Calculated properties

Task: estimate the DFT-PBEsol result for a substitutional P impurity at the S site (P_S) in orthorhombic Pd3 S1 (Cmcm) (6.25% P).
Answer: density of states N(E) averaged over approximately EF ± 0.4 eV 0.577 states/eV per atom

Task: estimate the vdW-DF-cx result for monoclinic Ge4 S3 Sn2 Te3 (Pm) (remark: doubtful: it includes the strain energy of another functional's geometry).
Answer: E_form -0.28 eV atom⁻¹

Q: What does DFT-PBEsol give for rhombohedral Co3 Ni1 Pd3(11-20) surface (R3m) (6.5 Å film)?
A: The density of states N(E) averaged over approximately EF ± 0.2 eV is 1.303 states/eV per atom, the degree of spin polarisation around EF is -68.19 % and the largest on-site spin moment is 1.996 Bohr magnetons.

Task: estimate the DFT-HSE06 result for neutral antisite Si on the Ga sublattice (Si_Ga) (4-fold site) in tetragonal Au4 Ga3 La2 Si1 (P-4m2) (30-atom cell).
Answer: density of states N(E) averaged over approximately EF ± 0.4 eV 0.396 states/eV per atom